DFT results

With SCAN, we obtain for tetragonal LuFeNiB2C (I-4m2) (remark: doubtful: it includes the strain energy of another functional's geometry) an energy of mixing from LuNi2B2C and LuFe2B2C in the I4/mmm structure of 39.57 meV/atom.